1. bare TiN(100) slab, p-toluidine adsorbed, slab cell with a surface area of 1.16 nm²: r²SCAN+rVV10 μ_cell(after adsorption) − μ_cell(before adsorption), positive for the positive end outward 0.32 e Å, ΔWF upon adsorption -0.51 eV, ZPE correction to the adsorption energy 0.04 eV, ΔS_ads^harm at 250 °C, 1 bar -197 J/(mol K)